crystal; space group; system; method; remark; computed band gap [eV]
tetragonal SrAuCdGe2; I-4m2; -; DFT-PBEsol; -; 0.00
Sc2AsSb; R-3m; -; AM05; -; 0.00
Ti4Ru2Fe4Ir2Zn3Ga; Fmm2; at 2 GPa; DFT (r2SCAN); doubtful; 0.00
trigonal Nb2Ti3V4; P-3m1; (0001)-plane biaxial strain: +2%, cell clamped out of plane; AM05; -; 0.00